Compound & Theory & Initial-state Ti-C bond length for the ligand that is lost [Å] & sum of Wiberg-Mayer bond orders to the leaving ligand & Relaxed force constant of the bond that breaks [N/m] & q$_{Bader}$(LG), reactant (LG = leaving group) [e] & D$_{e}$ to unrelaxed fragments [kJ mol⁻¹] \\
\hline
gas-phase reaction TiMeCl3 → TiCl3 + Me & PBE0-D3(BJ) & 2.021 & 0.97 & 216 & -0.33 & 265 \\
the gas-phase reaction TiCl4(CO) → TiCl4 + CO & PBE0-D3(BJ) & 2.409 & 0.27 & 28 & 0.01 & 33 \\